Within TASK, an O vacancy with added N near the interface of amorphous Al2O3 on amorphous SiO2 (1.2 Å into the amorphous Al2O3 from interface 1) (remark: one site in one model; the glass itself may hold the carrier; includes a wider rearrangement of the stack; the same calculation in HSE06 missed its lab check) is found to have a thermodynamic charge-state transition energy (+2/+1) measured from the valence band top of amorphous Al2O3 of 0.52 eV and a thermodynamic charge-state transition energy (+1/0) measured from the valence band top of amorphous Al2O3 of 0.75 eV.